Calculated properties

BiAl3O6 in Pm was studied in PBEsol, where its mean bond length between the Bi site and its 4 nearest neighbours equals 2.207 angstrom.